* rhombohedral ZnTe (R3m): DFT-r2SCAN minimum optical phonon frequency ω_min at the Γ point (imaginary modes negative) 27.05 cm⁻¹
* orthorhombic InSnSb2 (Cmmm): DFT-PBEsol minimum optical phonon frequency ω_min at the Γ point (imaginary modes negative) -26.19 cm⁻¹
* YCoSi (P4/nmm): HISS (remark: doubtful: it relaxed to a cell whose proportions differ from the given one's by over 8%) minimum optical phonon frequency ω_min at the Γ point (imaginary modes negative) 140.0 cm⁻¹
* monoclinic Sr2CaMoO6 (C2/m): DFT-r2SCAN minimum optical phonon frequency ω_min at the Γ point (imaginary modes negative) 70.62 cm⁻¹